DFT results

Crystal; Case; Theory; Remark; Result
B at the coincidence boundary between Ir (111) and hexagonal wurtzite AlN (000-1) terminated by N; most stable interstitial site, 0.77 nm² per solute atom, 4:3 coincidence of surface unit cells, 30° in-plane rotation, strain in AlN of 1% and 1%; r2SCAN meta-GGA; "not checked against measurements; an idealized interface, with no sites tried inside the AlN"; E_seg vs. interstitial solute in bulk Ir (E_seg < 0: segregation favored) -1.36 eV
H at the coincidence interface of Ir(111) with β-Si3N4(0001); most stable interstitial site, one solute atom per 1.60 nm², matched at 25:3 surface cells, rotated by 30°, Si3N4 strained by 3.2% and 3.2%; r2SCAN meta-GGA; "not checked against measurements; an idealized interface, with no sites tried inside the Si3N4"; E_seg vs. interstitial solute in bulk Ir (E_seg < 0: segregation favored) -2.00 eV
H at the Ir/TaN coincidence phase boundary, (111) plane of Ir against the N-terminated (0001) plane of WC-type TaN; one solute per 1.02 nm² of interface, lattice-matched at 16:13 surface cells with a 13.9° twist, mismatch strain of 2.7% and 2.7% taken up by TaN; r2SCAN meta-GGA; "not checked against measurements; an idealized interface, with no sites tried inside the TaN"; solute trapping energy at the most stable trap site relative to an interstitial site in bulk Ir, negative if trapped -1.48 eV